First-principles data

With r²SCAN+D3(BJ), we obtain for ordered TiReS3.5Se0.5 (space group P3m1) (at a pressure of 2 GPa) a density of states within about 0.4 eV of the Fermi level of 0.536 states/eV per atom, a spin polarisation near the Fermi level of 22.76 % and a largest spin moment on one atom of 0.692 μB.

Calculations on IrNiCu9Al (space group P3m1) with r²SCAN yield a density of states within about 0.4 eV of the Fermi level of 0.486 states/eV per atom.

Calculations on HfTi2Cu4Si4 (space group Imm2) ((010) biaxial strain, ε = +1%) with r²SCAN yield a density of states within about 0.4 eV of the Fermi level of 0.482 states/eV per atom, an energy relative to the unstrained cell of 2.191 meV/atom and a mean in-plane stress, positive in tension of 2.803 GPa.

With PBEsol, we obtain for BaNb5O8 (space group P4/m) a density of states within about 0.4 eV of the Fermi level of 0.200 states/eV per atom, a shear modulus (Hill average) of 97.04 GPa, a Young's modulus (Hill average) of 248.2 GPa, an elastic constant C11 of 303.1 GPa, an elastic constant C12 of 132.8 GPa and an elastic constant C13 of 75.71 GPa.

Calculations on Ti5NbCu6 (space group Immm) (on the lattice of Ti5NbIr6) with vdW-DF-cx yield a density of states within about 0.4 eV of the Fermi level of 1.086 states/eV per atom.

Calculations on Ti6NbAl5 (space group Cmmm) with r²SCAN yield a density of states within about 0.4 eV of the Fermi level of 0.778 states/eV per atom.

With r²SCAN, we obtain for ordered Ta0.5Nb0.5W3 (space group Amm2) a density of states within about 0.4 eV of the Fermi level of 0.386 states/eV per atom and an energy relative to the P4/mmm order of 0.110 meV/atom.

Calculations on WN (space group P63mc) (+1.6% biaxial strain in the (0001) plane) with SCAN yield a density of states within about 0.4 eV of the Fermi level of 0.345 states/eV per atom.

With SG4, we obtain for U4B3C5 (space group Pmm2) (+3.6% uniaxial strain along [100], other dimensions held) a density of states within about 0.4 eV of the Fermi level of 1.281 states/eV per atom.

Calculations on W4PtGaS8 (space group F-43m) with GFN1-xTB (tight binding) (remark: doubtful: the average over energy may be far from the value at the Fermi level itself, and can even change the other way) yield a density of states within about 0.4 eV of the Fermi level of 0.460 states/eV per atom.

Calculations on anticotunnite Mg2Ge ((001) biaxial strain, ε = +1.6%) with HSE06 yield a density of states within about 0.4 eV of the Fermi level of 0.129 states/eV per atom.

With SG4, we obtain for Ni3AgCu4In4 (space group P3m1) a density of states within about 0.4 eV of the Fermi level of 0.459 states/eV per atom.

Calculations on Nb5CrMn6 (space group Immm) with r²SCAN yield a density of states within about 0.4 eV of the Fermi level of 0.642 states/eV per atom.

Calculations on Sc4NiIn3 (space group P4/mmm) (↑↓↑↓ spin stacking of (100) planes) with PBEsol yield a density of states within about 0.4 eV of the Fermi level of 0.791 states/eV per atom, a largest spin moment on one atom of 0.000 μB and an energy relative to the ferromagnetic start of -9.89 meV per Ni atom.

With PBEsol, we obtain for YMnFeSi2 (space group F222) (at a pressure of 3 GPa) a density of states within about 0.4 eV of the Fermi level of 0.744 states/eV per atom, a spin polarisation near the Fermi level of -35.30 % and a largest spin moment on one atom of 1.786 μB.

With optB88-vdW+SOC, we obtain for Ta3As2 (space group P4/m) a density of states within about 0.4 eV of the Fermi level of 0.519 states/eV per atom.